r²SCAN ΔSCF on r²SCAN+rVV10 geometries run on dimerized Si(100) (2×1) fully covered by NH2/H pairs, one per dimer, with the NH2 groups in line along one side of the row, surface Si atom (bonded to N and Si, and to F and N of the adsorbate; 0.4 Å below the adsorbate-free surface's top heavy atom) beside reacted NF3 (split into N (on Si) and 3 × F (on Si)), at a coverage of 0.85/nm² (remark: other products may be lower) finished: Si 2p3/2 BE (vs. E_vac of the adsorbate-free surface, one-point calibration to experiment) = 105.78 eV, E_B(Si 2p3/2) − E_B(substrate Si 2p3/2) = 2.54 eV, initial-state Si 2p3/2 chemical shift referenced to the substrate signal = 1.29 eV, Si 2p3/2 XPS shift due to final-state effects, measured from the substrate's own peak = 1.25 eV
r²SCAN ΔSCF on r²SCAN+rVV10 geometries run on clean β-Si3N4(0001) slab, surface Si atom (bonded to 3 N, and to Cl of the adsorbate; 0.3 Å below the adsorbate-free surface's top heavy atom) beside the adsorbed product of the step SiCl3* → SiCl2* + Cl* (earlier: Si2Cl6 dissociates at its bond to SiCl3; SiCl3 = trichlorosilyl), at a coverage of 0.67/nm² (remark: its lab check passed, but had no case like this; the surface is metastable, as it has a lower form; the product may have lower forms) finished: Si 2p3/2 BE (vs. E_vac of the adsorbate-free surface, one-point calibration to experiment) = 107.19 eV, E_B(Si 2p3/2) − E_B(substrate Si 2p3/2) = 0.38 eV, initial-state Si 2p3/2 chemical shift referenced to the substrate signal = 0.44 eV, Si 2p3/2 XPS shift due to final-state effects, measured from the substrate's own peak = -0.06 eV
PBEsol ΔSCF on r²SCAN+rVV10 geometries run on a-SiO2 carrying 2.1 trimethylsilyloxy groups and 2.1 OH per square nanometre, surface Si atom (bonded to O and 2 C, and to O of the adsorbate; 1.8 Å below the adsorbate-free surface's top heavy atom) beside reacted O3 (turned into CH3O3 (with CH3 from the slab, on Si)), at a coverage of 0.69/nm² (remark: its lab check passed, but had no case like this; one small patch, and a learned potential made the glass; the surface is metastable, as it has a lower form; other products may be lower) finished: Si 2p3/2 BE (vs. E_vac of the adsorbate-free surface, one-point calibration to experiment) = 106.26 eV, E_B(Si 2p3/2) − E_B(substrate Si 2p3/2) = -1.87 eV
r²SCAN ΔSCF on r²SCAN+rVV10 geometries run on clean (010) face of orthorhombic NiSi (Pnma, shortest axis b), surface Si atom (bonded to 4 Ni and Si, and to N of the adsorbate; 0.2 Å above the adsorbate-free surface's top heavy atom) beside intact adsorbed SiMe3(NHSiMe3), at a coverage of 0.44/nm² (remark: its lab check passed, but had no case like this; the thin slab distorts; the surface is metastable, as it has a lower form; at best metastable, as a reacted form is lower) finished: Si 2p3/2 core-level binding energy relative to E_F (calibrated against one experimental peak) = 99.98 eV, E_B(Si 2p3/2) − E_B(substrate Si 2p3/2) = 0.42 eV, initial-state Si 2p3/2 chemical shift referenced to the substrate signal = 0.41 eV, Si 2p3/2 XPS shift due to final-state effects, measured from the substrate's own peak = 0.01 eV
r²SCAN ΔSCF on r²SCAN+rVV10 geometries run on Si0.5Ge0.5(100), with OH on each dimer's Si and H on its Ge, on alternate sides of the row, surface Si atom (bonded to O, Si and Ge, and to O of the adsorbate; 1.4 Å below the adsorbate-free surface's top heavy atom) beside reacted hexafluoroacetylacetone (enol) (inserted into a surface Ge-Si bond), coverage 0.82 per nm² (remark: its lab check passed, but had no case like this; one random arrangement of the alloy; other products may be lower) finished: Si 2p3/2 BE (vs. E_vac of the adsorbate-free surface, one-point calibration to experiment) = 105.41 eV, E_B(Si 2p3/2) − E_B(substrate Si 2p3/2) = 1.77 eV, initial-state Si 2p3/2 chemical shift referenced to the substrate signal = 1.01 eV, Si 2p3/2 XPS shift due to final-state effects, measured from the substrate's own peak = 0.76 eV
HSE06 ΔSCF on r²SCAN+rVV10 geometries run on hydroxylated monoclinic HfO2(-111), with 2.3 terminal OH and 2.3 bridging OH per nm², Si atom (bonded to 3 H, and to O of the surface) of intact adsorbed SiH3Cl, coverage 0.76 per nm² (remark: its lab check passed, but had no case like this; partly dissociated, with a bond stretched by over 18%; at best metastable, as a reacted form is lower) finished: Si 2p3/2 BE (vs. E_vac of the adsorbate-free surface, one-point calibration to experiment) = 106.33 eV
r²SCAN ΔSCF on r²SCAN+rVV10 geometries run on clean CoSi2(111) with the surface stacking sequence Si/Co/Si, surface Si atom (bonded to 3 Co and 2 Si, and to N of the adsorbate; 0.1 Å above the adsorbate-free surface's top heavy atom; one of 3 alike) beside intact adsorbed ZrCp(NMe2)3, at a coverage of 0.91/nm² (remark: its lab check passed, but had no case like this; partly dissociated, with a bond stretched by over 18%) finished: Si 2p3/2 core-level binding energy relative to E_F (calibrated against one experimental peak) = 99.38 eV, E_B(Si 2p3/2) − E_B(substrate Si 2p3/2) = -0.01 eV, initial-state Si 2p3/2 chemical shift referenced to the substrate signal = -0.05 eV, Si 2p3/2 XPS shift due to final-state effects, measured from the substrate's own peak = 0.04 eV
PBEsol ΔSCF on r²SCAN+rVV10 geometries run on clean β-Ga2O3(010) slab, Si atom (in C4H12NSi; bonded to N and 2 C, and to O of the surface) of reacted SiMe2(NMe2)2 (split into C4H12NSi (on Ga and O) and C2H6N (on Ga)), at a coverage of 0.73/nm² (remark: its lab check passed, but had no case like this; the surface is metastable, as it has a lower form; other products may be lower) finished: Si 2p3/2 BE (vs. E_vac of the adsorbate-free surface, one-point calibration to experiment) = 107.56 eV